First-principles data

Task: estimate the DFT (r2SCAN) result for Hf3NbFe8 (R3m, no. 160).
Answer: states at the Fermi level 0.55 per eV per atom

Q: What does r2SCAN+rVV10 give for Y4Bi2AsS (P2/m, no. 10)?
A: The states at the Fermi level is 0.27 per eV per atom.

Task: estimate the DFT (r2SCAN) result for SrCa2Pd2 (P4/mbm).
Answer: states at the Fermi level 0.29 per eV per atom

Q: What does DFT (r2SCAN) give for CuZn5Ga (C2/c, no. 15)?
A: The states at the Fermi level is 0.21 per eV per atom.